1. Sn3P4 (space group P-43m, cubic), (100) slab: DFT (r2SCAN) surface formation energy 0.45 J/m²
2. chalcopyrite BeSiN2, (110) slab: r²SCAN+rVV10 surface formation energy 2.96 J/m²
3. GaCs3O3 (space group P21/c, monoclinic), (10-1) slab: DFT (r2SCAN) (remark: perhaps lowered by a distortion) surface formation energy 0.23 J/m²
4. GaCuGe2P4 (space group I-42m, tetragonal), (112) slab: DFT (r2SCAN) (remark: may be polar) surface formation energy 1.02 J/m²
5. Ga2ScGe (space group P4/mmm, tetragonal), (112) slab: DFT (r2SCAN) surface formation energy 0.77 J/m²
6. NbO2 (space group P21/c, monoclinic), (010) slab: DFT (r2SCAN) surface formation energy 1.18 J/m²
7. NbAu2CuTeSe3 (space group Cm, monoclinic), (110) slab: DFT (r2SCAN) (remark: may be polar) surface formation energy 0.44 J/m²
8. BaIrSi3 (space group I4mm), (102) surface: DFT (r2SCAN) surface formation energy 1.04 J/m²
9. Cs4Te2Se3S (space group P1), (100) surface: r²SCAN+rVV10 surface formation energy 0.28 J/m²
10. GaIn4N5 (space group P21, monoclinic), (20-1) slab: r²SCAN+rVV10 surface formation energy 1.75 J/m²
11. W2ZrO8 (space group P213, cubic), (110) slab: DFT (r2SCAN) surface formation energy 0.66 J/m²
12. SnTl2I6 (space group Fm-3m, cubic), (110) slab: DFT (r2SCAN) (remark: perhaps lowered by a distortion) surface formation energy 0.03 J/m²
13. Sr4Hf3SiB8O24 (space group R-3, rhombohedral), (0001) slab: DFT (r2SCAN) surface formation energy 0.97 J/m²
14. FePt2TaO8 (space group Immm), (100) surface: r²SCAN+U surface formation energy 1.28 J/m²
15. HfSc2B6 (space group P6/mmm, hexagonal), (10-13) slab: DFT (r2SCAN) surface formation energy 2.70 J/m²
16. kesterite Cu2ZnSiS4 (space group I-4), (102) surface: DFT (r2SCAN) (remark: may be polar) surface formation energy 0.67 J/m²
17. MoNb2Sb2AsTe4 (space group I-42m, tetragonal), (100) slab: r²SCAN+rVV10 surface formation energy 1.02 J/m²
18. Ga8Ge (space group Fmmm, orthorhombic), (031) slab: DFT (r2SCAN) surface formation energy 0.54 J/m²
19. In8PbO8 (space group Fm-3m, cubic), (111) slab: DFT (PBEsol) surface formation energy 0.47 J/m²
20. LiYAlB6 (space group Pmma), (010) surface: DFT (r2SCAN) surface formation energy 1.95 J/m²
21. Te4S (space group C2, monoclinic), (11-2) slab: r²SCAN+rVV10 surface formation energy 0.21 J/m²
22. AcN (space group R3m, rhombohedral), (01-12) slab: r²SCAN+rVV10 (remark: may be polar) surface formation energy 0.82 J/m²
23. AlIrSi6 (space group R-3, rhombohedral), (12-32) slab: DFT (r2SCAN) surface formation energy 1.34 J/m²
24. CsI2Cl5 (space group P-1, triclinic), (011) slab: r²SCAN+rVV10 surface formation energy 0.16 J/m²
25. Zn3Ni3Ge4 (space group Im-3m, cubic), (411) slab, nonmagnetic calculation: DFT (r2SCAN) surface formation energy 1.06 J/m²
26. MoScBC (space group Cmcm, orthorhombic), (131) slab: DFT (PBEsol) surface formation energy 2.27 J/m²
27. TaMo8Fe (space group P4/m), (210) surface: DFT (r2SCAN) surface formation energy 3.12 J/m²
28. V3CoBe3B2 (space group P-62m), (10-11) surface, no spin: DFT (r2SCAN) surface formation energy 3.39 J/m²
29. MnZnS2 (space group P-4m2, tetragonal), (100) slab: DFT (r2SCAN) surface formation energy 0.59 J/m²
30. Ti2Al2Y2SrBaO12 (space group Cm, monoclinic), (001) slab: DFT (r2SCAN) (remark: may be polar) surface formation energy 1.29 J/m²
31. LuS2 (space group P4/nmm, tetragonal), (111) slab: r²SCAN+rVV10 surface formation energy 0.71 J/m²
32. NO2F (space group Cc), (10-1) surface: r²SCAN+rVV10 surface formation energy 0.14 J/m²